Simulation summary

Crystal	System	Method	Remark	Maximum Gibbs energy rise from the reactants or any minimum to a later transition state at 25 °C [kJ mol⁻¹]	log10 of the per-bond transition state theory rate in s⁻¹ at 25 °C in 1 M etchant	log_10 of the second-order transition-state theory rate constant per bond in M⁻¹ s⁻¹ (25 °C, dilute limit)
Si–H bond rupture in aqueous medium with F⁻ as the etching species (SiGe represented by the cluster Si(GeH3)3–H)	3 additional explicit water molecules, 1 M etchant, associative mechanism	ωB97M-V/SMD//B3LYP-D4	this method missed its lab check	128.5	-9.7	-9.7